{"compound": "(101) surface of α-cristobalite SiO2 with 4.9 Q³ silanols/nm²", "system": "band of the bend of OH bonded to Si (mixed with the Si-O stretch of OH bonded to Si; motion of the slab's own bonds; the 3rd highest in wavenumber of 3 such; one mode per cell) at the reacting site after the step Ta-O-H* + HfCl4 → Ta-O-HfCl3* + HCl (earlier: TaCl5 binds at O-H and loses Cl as HCl, then H2O replaces the grafted group's Cl with OH, releasing HCl (four times)), cell area 1.6 nm²", "method": "r2SCAN+rVV10", "remark": "the product may have lower forms", "share of the named motion in the band [%]": 64}
{"compound": "single Re atom on free-standing ML 1H-WS2 with an in-plane S divacancy, both vacancies in the top face at adjacent sites", "method": "HSE06+rVV10 on r2SCAN+rVV10 geometries", "remark": "not checked against measurements; from below, a trap on the path costs more to leave; assumes that the spin changes freely", "barrier to pass through the sheet from where it lands (from above) [eV]": 3.74, "barrier to pass through the sheet from where it lands (from below) [eV]": 2.17}
{"compound": "O-site N near the a-HfO2/a-SiO2 interface", "system": "0.7 Å into the amorphous HfO2 from interface 1, at a site bonded to 1 Hf + 1 Si, Fermi level at the VBM of amorphous HfO2, against N2 molecules and O2 molecules", "method": "DFT-HSE06", "remark": "one site in one model; not checked against measurements", "formation energy (charge +1) [eV]": 3.78, "formation energy (charge 0) [eV]": 5.46, "formation energy (charge -1) [eV]": 7.04}
{"compound": "hydroxylated α-Al2O3(0001), with 15.3 bridging OH per nm²", "system": "surface O atom (bonded to H and Al, and to Ga of the adsorbate; donating 2 H bonds to O; 0.2 Å above the adsorbate-free surface's top heavy atom) beside intact adsorbed GaBr3, coverage 0.73 per nm²", "method": "r2SCAN on r2SCAN+rVV10 geometries", "Bader charge of O (ground state) [e]": -1.44, "Bader charge of O (with the core hole, counting its charge) [e]": -0.91}